{"compound": "MnSc₃N", "space_group": "R-3c", "method": "HSE", "DOS within ~0.4 eV of EF [states/eV per atom]": 0.431, "spin polarization near EF [%]": -42.47, "highest spin moment of any atom [μB]": 4.351}
{"compound": "ordered GaSe₀.₇₅S₀.₂₅", "space_group": "Pmn2₁", "system": "point defect Se_S⁰, 32-atom cell, from the pure elements", "method": "LDA", "E_f [eV]": 0.4}
{"compound": "Li2WF6", "space_group": "P-31m", "method": "r²SCAN", "remark": "doubtful: the average over energy may be far from the value at the Fermi level itself, and can even change the other way", "DOS within ~0.4 eV of EF [states/eV per atom]": 0.896}
{"compound": "Al₃Cu₂Ru", "space_group": "P4/mmm", "system": "point defect v_Ru⁰, 24-atom cell", "method": "HSE", "remark": "doubtful", "DOS within ~0.4 eV of EF [states/eV per atom]": 0.225}
{"compound": "Fe₂NbZrP₂", "space_group": "Pmn2₁", "method": "MACE-MPA-0 (machine-learned potential)", "mean atomic volume [A^3/atom]": 13}
{"compound": "ScFeSi", "space_group": "I4/mmm", "system": "(100) surface, 7.7 Å film", "method": "GGA-PBEsol", "magnetization M [μB/atom]": 0.2}
{"compound": "ordered W₀.₂₅Mo₀.₇₅SeTe", "system": "point defect Mo_Se⁰ (site 3 of 4) in a sheet, 72-atom cell", "method": "HSE", "distance between the outermost atomic planes [Å]": 3.692, "mean radial shift ⟨Δr⟩ of the defect's first neighbours (negative if inward) [Å]": 0.030, "maximum change in position of a host atom [Å]": 0.145}
{"compound": "In₂Bi₂Sb₂Te₉", "space_group": "Cm", "system": "free-standing 2D crystal, 1 layer", "method": "PET-OMat-S (machine-learned potential)", "remark": "doubtful: it includes the strain energy of another functional's geometry", "formation energy per atom [eV/atom]": -0.2}
{"compound": "Sn3Te", "space_group": "P4/mmm", "system": "(110) surface, 12.3 Å film", "method": "r²SCAN+SOC", "remark": "doubtful: it includes the strain energy of another functional's geometry", "surface energy γ [J/m2]": 0.3}
{"compound": "orthorhombic CdP₂", "system": "point defect Ir_Cd, 1 in 16", "method": "AM05", "calculated maximum gap around the Fermi energy [eV]": 0.689, "calculated E_LUMO − E_HOMO [eV]": 0.000, "lab value": "undoped CdP2 (phase not stated): band gap 2.02 eV"}
{"compound": "Sc2S3", "space_group": "R-3c", "system": "(10-10) surface, 3.7 Å film", "method": "r²SCAN", "surface energy γ [J/m2]": 0.5}
{"compound": "Ca6SeTeS4", "space_group": "C2", "method": "HSE", "mean atomic volume [A^3/atom]": 25}
{"compound": "AgMg₂Sr", "space_group": "Cmcm", "system": "(001) facet, 4.2 Å film", "method": "GGA-PBEsol", "workfunction [eV]": 3.0}
{"compound": "Nb₂Ta₃C₂N₃", "space_group": "P3m1", "method": "LDA", "DOS within ~0.4 eV of EF [states/eV per atom]": 0.451}
{"compound": "Mg2Ir2Si", "space_group": "P4/mbm", "system": "neutral Si vacancy, 40-atom cell", "method": "LDA", "DOS within ~0.4 eV of EF [states/eV per atom]": 0.325}
{"compound": "ZrP₂S₆", "space_group": "P4₂/m", "system": "point defect Pb_P, 1 in 8", "method": "PBEsol+SOC", "net spin magnetization integrated over the cell [μB]": 0.997, "highest spin moment of any atom [μB]": 0.254, "magnitude of the largest atomic orbital magnetic moment [μB]": 0.001}